At the r²SCAN+rVV10 with HSE06 band edges level, a vanadium-for-Mg substitution in cubic Cd$_{3}$MgS$_{4}$ (#215) (in the growth environment that most promotes this defect) shows an E$_{f}$(q = +3, E$_{F}$ = E$_{VBM}$) of -1.13 eV, an E$_{f}$(q = +2, E$_{F}$ = E$_{VBM}$) of -1.18 eV, an E$_{f}$(q = +1, E$_{F}$ = E$_{VBM}$) of -0.87 eV, an E$_{f}$(q = 0, E$_{F}$ = E$_{VBM}$) of 1.27 eV and an E$_{f}$(q = -1, E$_{F}$ = E$_{VBM}$) of 4.84 eV.
At the r²SCAN level, the (10-10) surface of hexagonal AlCuHo (#189) (outermost layer Ho, subsurface Cu) shows an E$_{surf}$ of 1.6 J/m2.
According to DD-RSH-CAM, Br$_\text{O}$ in orthorhombic BiBrO$_{2}$Sr (#63) (remark: further charges may be stable) has a trap level E$_{t}$ − E$_{v}$ (−/+) of 3.65 eV and a trap depth E$_{c}$ − E$_{t}$ (−/+) of 1.62 eV.
According to r²SCAN, the (021) surface of orthorhombic B$_{6}$Hf$_{5}$ (#65) (outermost layer half a layer of Hf, subsurface Hf, Hf and B) has a direction-averaged surface stress (tensile positive) of 2.6 N/m.
At the r²SCAN level, the (0001) surface of trigonal NSn$_{2}$Ti$_{6}$ (#164) (outermost layer Ti$_{3}$Sn, subsurface N) shows a direction-averaged surface stress (tensile positive) of 2.2 N/m.
At the r²SCAN+rVV10 with HSE06 band edges level, Cl$_\text{O}$ in rhombohedral Bi$_{6}$O$_{12}$W (#148) (18f site at (0.04, 0.17, 0.88), most favorable growth conditions for the defect) (remark: further charges may be stable) shows an E$_{f}$(q = +1, E$_{F}$ = E$_{VBM}$) of 0.00 eV and an E$_{f}$(q = 0, E$_{F}$ = E$_{VBM}$) of 2.90 eV.
At the r²SCAN+rVV10 level, tetragonal Ru$_{2}$Y$_{3}$ (#139) shows a theoretical E$_{g}$ (1L) of 0.00 eV.
According to r²SCAN+rVV10, the (11-3) surface of monoclinic SeTeZn$_{2}$ (#8) (outermost layer SeTeZn2, subsurface SeTeZn2) has a surface energy γ̄ (mean of top and bottom surfaces) of 0.47 J/m2 and a mean surface stress (f$_{xx}$ + f$_{yy}$)/2 (tension positive) of 0.3 N/m.